First-principles data

Calculations on Ta2V3Nb in R-3m with revTPSS yield a DOS near EF (about ±0.2 eV) of 1.173 states/eV per atom.
With PET-OMAD-S (machine-learned potential), we obtain for Na2Li2BaP2 in R-3m a bulk modulus of 34 GPa.